Calculations on tetragonal Li2CN2 in #139 ((001) biaxial strain, ε = -1.5%) with DFT (PBEsol) yield an electron effective mass m* of 0.71 m_e. With DFT (PBEsol), we obtain for rhombohedral ordered Ge0.25Si0.75 in #160 a calculated Eg^dir of 1.079 eV. Calculations on zinc-blende AlSb (-3% uniaxial strain parallel to [110]) with PBE+D3 yield a calculated energy gap of 0.97 eV. Measurements on unstrained AlSb (F-43m) find a band gap of 1.6 eV (300 K). With DFT-LDA, we obtain for tetragonal In2BAsSb2 in #119 a mean atomic volume of 25.8 Å3/atom.